Computed values

P replacing Co at the Σ3 (112)[1-10] symmetrical tilt grain boundary in C1 CoSi$_{2}$, solute swapped for a Co atom 1.2 Å from the plane of the boundary, one per 1.04 nm² of boundary area by DFT (r2SCAN) (remark: not checked against measurements) → bulk-to-segregation-site energy difference for the solute, substitutional in bulk CoSi$_{2}$ as reference (negative = exothermic segregation) 0.04 eV